Simulation summary

surface-hydroxylated m-HfO2(001) (7.6 OH_br/nm²), surface Hf atom (bonded to 6 O, and to Cl of the adsorbate; 1.1 Å below the adsorbate-free surface's top heavy atom) beside the adsorbed product of the step O-H* + TaCl5 → O-TaCl4* + HCl, coverage = 0.95/nm2; HSE06 ΔSCF on r²SCAN+rVV10 geometries (remark: its lab check passed, but had no case like this; the product may have lower forms; less sure for a transition metal in a compound); core-level Hf 4f7/2 binding-energy shift (relative to the substrate's own line): 0.33 eV